Computed values

When LiCdP in F-43m (on the lattice of LiZnP) is calculated with r2SCAN+rVV10, the electron effective mass m* is 0.33 m0.
When α-tin(II) oxide in P4/nmm (+1.6% biaxial strain in the (001) plane, other dimensions held) is calculated with PBE+D3(BJ), the ΔE vs. the undeformed cell is 4.177 meV/atom and the mean in-plane stress σ_∥ (positive = tensile) is 2.631 GPa.
When NaLiSiH6 in F-43m is calculated with DFT-PBE, the bulk modulus B_0 is 30 GPa.
When VCrN2 in P4/mmm is calculated with DFT-r2SCAN, the density of states within about 0.2 eV of the Fermi energy is 0.863 states/eV per atom, the average electron speed at the Fermi level is 2.660 10⁵ m/s, the spin polarization near the Fermi level is 56.30 % and the max. atomic spin moment m_s is 2.645 μ_B.
When ordered Sn0.25Ge0.75 in P3m1 (+0.5% biaxial strain in the (11-20) plane) is calculated with DFT-r2SCAN, the (11-20) out-of-plane strain is -0.238 %.
When ZrWN2 in R-3m is calculated with DFT-PBE, the density of states within about 0.2 eV of the Fermi energy is 0.473 states/eV per atom and the average electron speed at the Fermi level is 6.072 10⁵ m/s.
When Ga4Al2P3As3 in P3m1 (+0.5% uniaxial strain along [11-20]) is calculated with DFT-PBEsol, the electron effective mass m* is 0.12 m0.
When SrTiO3 (strontium titanium trioxide) in I4/mcm (on the lattice of SrHfO3) is calculated with DFT-PBE, the mean NN distance is 2.225 Å and the mean distance between the titanium site and the 6 closest atoms is 2.061 Å.
We ran PBE+U on Ag2Mn2O3 in P43212 and found that its max. atomic spin moment m_s is 4.540 μ_B.
We ran DFT (LDA) on BiSb5S6 in P3m1 (remark: doubtful: it includes the strain energy of another functional's geometry) and found that its ΔH_f is -0.35 eV per atom.
We ran DFT-r2SCAN on Pt3Ga7 in Im-3m (remark: doubtful: it includes the strain energy of another functional's geometry) and found that its ΔH_f is -0.56 eV per atom.
When GeSi2O6 in C2 is calculated with vdW-DF-cx, the volume per atom is 12.2 Å^3/atom.
When SbGa2AlN4 in P-42m is calculated with DFT-PBEsol, the volume per atom is 12.8 Å^3/atom.
We ran mBJ on laffittite (AgHgAsS3) (+1% biaxial strain in the (001) plane) and found that its electron effective mass m* is 0.54 m0.
We ran revPBE on ordered AlAs0.5Sb0.5 in P-4m2 (remark: doubtful) and found that its static k value is 13.0.
We ran DFT-PBE on Y2NiTiO6 in P4/mmm (remark: not the ground state) and found that its calculated E_gap is 0.00 eV.
We ran SevenNet-0 (machine-learned potential) on SrCaCr2Bi4 in P4mm (remark: not the ground state; without LO-TO splitting) and found that its ω_max(Γ) is 139 1/cm.
When WRuIr2O8 in Cmmm (+1% biaxial strain in the (010) plane) is calculated with DFT-PBE, the longest center-to-vertex distance in the Ir coordination polyhedron is 2.047 Å and the (010) out-of-plane strain is -0.499 %.
We ran DFT-PBE on Pt3Pd2Ni3Si4 in Pm (+1% uniaxial strain along [001]) and found that its longest center-to-vertex distance in the Si coordination polyhedron is 2.783 Å and its strain averaged over the two transverse directions is -0.363 %.
We ran SCAN on WMo2Si6 in C222 (+1% biaxial strain in the (010) plane, other dimensions held) and found that its calculated E_gap is 0.15 eV.
We ran LAK on Nb3Mo3C4 in P4mm (at 2.5 GPa) and found that its density of states within about 0.2 eV of the Fermi energy is 0.445 states/eV per atom.
We ran MACE-MPA-0 (machine-learned potential) on Co2NiCu in R3m (+2.4% biaxial strain in the (10-10) plane, other dimensions held) and found that its ΔE vs. the undeformed cell is 15.52 meV/atom and its mean in-plane stress σ_∥ (positive = tensile) is 8.634 GPa.
When nitratine (NaNO3) in R-3c is calculated with HSE06@PBE, the calculated E_gap is 5.21 eV.
We ran DFT-PBEsol on Ti7Cu3Al4 in P4mm and found that its calculated E_gap is 0.00 eV.